Crystal  System  Functional  Remark  Result
dissociation of adsorbed H$_{2}$ into 2 adsorbed H atoms on Mo(110) at a F precoverage of 7.1 nm⁻²  1.12 nm² cell  r2SCAN+rVV10//rev-vdW-DF2  not checked against measurements; the layer rearranges into a higher form than its reference, and a lower one may exist  ΔE$_{rxn}$ (species adsorbed separately) -0.89 eV
surface reaction CH$_{3}$CCH_ads → CH$_{3}$CC_ads + H_ads on single-crystal Ru(10-11)  -  RPBE//rev-vdW-DF2  not checked against measurements  ΔE$_{rxn}$ (species adsorbed separately) -0.37 eV
α-cristobalite SiO2(101) with 4.9 single silanols per nm²  reaction O-AlMe2* + OH → O-AlMe(OH)* + Me (ligand's substitution by a radical; following O-H* + AlMe3 → O-AlMe2* + CH4; the grafted Al is bonded to one O and one OH of the surface), 1.63 nm² cell  HSE06-D3(BJ)//r2SCAN+rVV10 with a CCSD(T) cluster correction  not checked against measurements  energy of the separated products relative to the separated reactants -2.30 eV; ΔE (separated reactants → adsorbed products, before desorption) -2.49 eV; energy change on desorption of the product molecule (adsorbed → gas) 0.19 eV